First-principles data

* SrPb4SeS4 (Imm2, orthorhombic): DFT (PBEsol) mean atomic volume 26.4 Å³/atom
* Cs2NiCl5 (I4mm): HSE06 hybrid DFT mean atomic volume 34.6 Å³/atom